Simulation summary

[GGA-PBEsol] twin boundary on (10-14) in WC-type TaN (remark: not checked against measurements; a lower structure may exist): interfacial energy of the grain boundary = 2.438 J/m2
[ωB97X-D3(BJ)] reactant complex of the gas-phase reaction Hf(CH3)2Cp2 + HOSiH2OSiH2OH → Hf(OSiH2OSiH2OH)(CH3)2Cp + CpH, singlet; second reactant: a molecular model of a pair of neighbouring silanols; surface modeled: silica: Hf–C separation for the bond that undergoes scission in the reaction = 2.49 Å, Mayer bond index of the Hf-C bond that the reaction cleaves = 1.72, H–O separation for the bond that undergoes scission in the reaction = 0.96 Å, Mayer bond index of the H-O bond that the reaction cleaves = 0.93, Hf–O distance (bond formed in the reaction) = 4.52 Å, Mayer bond order of the Hf–O bond formed in the reaction = 0.00
[HSE06] α-quartz silicon dioxide [P3_221], Zn_Si, in its lowest form at each charge (remark: not checked against measurements): relaxation volume in charge state -1 with the Fermi level at the valence band maximum = 12.1 Å3, relaxation volume ΔV_rel of the -1 charge state, Fermi energy at the conduction band edge = -4.7 Å3
[transition-state theory on r2SCAN+rVV10] bare (0001) face of ruthenium, reaction [C2H3O2]* + HfCpCl3 → Cl* + [C2H3O2]Hf(C5H5)Cl2* (HfCpCl3 = trichloro(cyclopentadienyl)hafnium) at a full inhibitor layer of acetic acid (bound by AcOH → C2H3O2* + ½ H2; 7.6 per nm²), 1.57 nm² cell, gas at 10 Pa (remark: not checked against measurements; a higher saddle may lie on the way; a product has no bond to the surface, and might desorb; with estimated vibrations): lg(r_net / s⁻¹) per site, competing pathways excluded, T = 150 °C = -25.7, lg(r_net / s⁻¹) per site, competing pathways excluded, T = 250 °C = -21.2, lg(r_net / s⁻¹) per site, competing pathways excluded, T = 350 °C = -18.1
[ωB97X-D3(BJ)] abstraction reaction SiCl4 + H → SiCl3 + HCl in the gas phase: H–Cl internuclear separation for the new bond in the second-listed product = 1.28 Å, MBO(H–Cl) for the new bond in the second product = 0.99
[CCSD(T)//ωB97X-D3(BJ)] electron-impact dissociative attachment of RuI4 gas forming RuI3 and I⁻ (remark: not checked against measurements): thermochemical threshold at 0 K = -1.21 eV
[scalar-relativistic LDA] free pair of neutral gallium and tin atoms, lowest electronic state found, relative to the separate atoms (remark: not checked against measurements): two-body interaction energy at 2.2 Å separation = -1.881 eV, two-body interaction energy at 2.4 Å separation = -2.557 eV
[r2SCAN+rVV10 on r2SCAN geometries] chlorine-terminated silicon (100) in the 2×1 reconstruction (one Cl at each end of every dimer), one impact of a neutral 25 eV Ar atom, incident along the normal, aimed at a point 0.1 Å from the middle of the widest gap between the top atoms, on a line that passes 1.90 Å from Si 1.2 Å below the top and 0.15 Å from Si 2.5 Å below the top, slab at 0 K, at the moment of the greatest force on the projectile (remark: not checked against measurements; one trajectory, not a mean): system potential energy measured from that of the unperturbed target and the free projectile = 13.62 eV
[HSE06 on r2SCAN geometries] amorphous Ga2O3, Ga atom (neighbours O at 1.86, 1.90 and 1.92 Å; H at 1.58 Å; nearest metal Ga at 3.02 Å; 1.58 Å from the defect) at an O vacancy holding one H (charge 0; as H on metal; the missing O was bonded to 3 Ga; nearest metals Ga at 1.9 Å, Ga at 2.0 Å, Ga at 2.4 Å, Ga at 3.4 Å and Ga at 3.6 Å) (remark: not checked against measurements; a learned potential made the glass; it may ionize in a larger cell; this method's Ga and In couplings were 30 to 70% too small in two measured radicals; the isotropic part lacks core polarization; this form is never the stable one in HSE06): ⁶⁹Ga Fermi-contact hyperfine constant = 1187 MHz, ⁶⁹Ga principal HFCC (smallest in magnitude) = 1167 MHz, ⁶⁹Ga hyperfine principal value (intermediate in magnitude) = 1168 MHz, ⁶⁹Ga hyperfine coupling Azz (largest-magnitude principal value) = 1227 MHz
[r2SCAN+rVV10] TiCl4 adsorbed on the hydroxylated monoclinic ZrO2 (001) surface (7.5 bridging OH/nm²), coverage 0.93 per nm², intact (remark: at best metastable, as a reacted form is lower in r2SCAN+rVV10): shortest bond length between an Cl atom of the adsorbate and an Zr atom of the surface = 2.73 Å, shortest bond length between an Ti atom of the adsorbate and an O atom of the surface = 1.87 Å, min. d(H···Cl), H-bond with surface O-H as the donor = 2.23 Å, largest Ti-Cl bond length change upon adsorption = 0.249 Å
[HSE06-D3(BJ)//r2SCAN+rVV10] amorphous Si2N2O with surface coverages of 1.7 nm⁻² for NH2, 3.4 nm⁻² for OH and 3.4 nm⁻² for NH, reaction Mo(CO)6 → Mo(CO)5* + CO, 1.18 nm² cell (remark: not checked against measurements; its edge-sharing tetrahedra may be unusually reactive; one patch of a glass that a learned potential made; the slab has a lower form): ΔEr for forming the adsorbed products from the non-interacting reactants = 0.02 eV, overall reaction energy, separated reactants to separated products = 0.18 eV, energy cost of desorbing the volatile by-product = 0.16 eV
[r2SCAN+rVV10] hydroxylated wurtzite ZnO(0001) (5.6 bridging OH/nm²), full inhibitor layer of aniline (bound by aniline + OH* → C6H6N* + H2O), 1.44 nm² cell, 4.9 molecules per nm² (remark: the full layer is unfavourable at 200 °C and 100 Pa): widest pinhole diameter upon removal of the most weakly adsorbed molecule = 2.6 Å, van der Waals surface coverage = 0.99, maximum pinhole diameter = 0.8 Å, mean thickness of the molecular layer, from the surface to each molecule's top atom = 5.0 Å
[r2SCAN-D4//ωB97X-D3(BJ)] gaseous WI5, name: tungsten pentaiodide (remark: not checked against measurements): vertical IP = 7.47 eV, adiabatic electron affinity EA_ad = 3.50 eV
[ωB97M-V/SMD//B3LYP-D4] second intermediate in the aqueous cleavage of the Si-O bond of SiF3-OGe(OH)3 (a cluster model of SiGe's oxide) by HF, 3 further explicit waters, etchant at 1 mol/L, associative path; at this point: adduct: Wiberg bond index of the Si–O bond to the leaving group = 0.49, net atomic charge of the silicon centre from intrinsic atomic orbitals = 1.99 e, charge of the departing O atom in the intrinsic atomic orbital basis = -0.90 e
[PBEsol (partly with r2SCAN force constants) + T-matrix and Boltzmann transport] hexagonal gallium(III) nitride, Sb_Ga, charge +2, no free-carrier scattering, 1e20 defects/cm³ (remark: the same calculation in r2SCAN missed its lab check on dopants that give free carriers; the defect's scattering is probably a little low): defect contribution to the mean phonon scattering rate at 1 THz = 0.041 ns⁻¹, defect contribution to the mean phonon scattering rate at 1.5 THz = 0.24 ns⁻¹, defect contribution to the mean phonon scattering rate at 2 THz = 0.91 ns⁻¹, defect contribution to the mean phonon scattering rate at 3 THz = 8.7 ns⁻¹, defect contribution to the mean phonon scattering rate at 4 THz = 59 ns⁻¹, defect contribution to the mean phonon scattering rate at 6 THz = 33 ns⁻¹
[r2SCAN+rVV10] amorphous SiOCN with 11 at.% H (Si40O40N18C10H14 model), reaction Si-O + NH3 → Si-NH2 + H-O of one molecule with one Si-O bond, at one 1.62 Å bond picked as typical, with the attacked Si bonded to 3 O and 1 N, and the leaving O to 2 Si at an angle of 120° to the bond (remark: not checked against measurements; the glass is a bond-switching model): energy of the unreacted molecule adjacent to the bond vs. the isolated molecule and guest-free glass = -0.61 eV